First-principles data

Calculations on an unsupported 6-cation-layer Hf0.5Zr0.5O2 (101) slab cleaved from the tetragonal P42/nmc phase (orientation referred to a 3.6 × 3.6 × 5.2 Å cell, alternate Hf and Zr planes, clean slab, 1 Ca replacing Hf and 1 O vacancy per 45 Å² lateral cell, dopants in the second cation plane) with r2SCAN+rVV10 (remark: not checked against measurements; the doped film is only metastable) yield a mean effective coordination number of Ca of 7.8, a mean bond length of Ca of 2.387 Å, a mean Bader charge of Ca of 1.60 e, a shortest distance from Ca to O vacancy of 4.02 Å and a mean change in the bond vectors far from the dopants of 0.03 Å.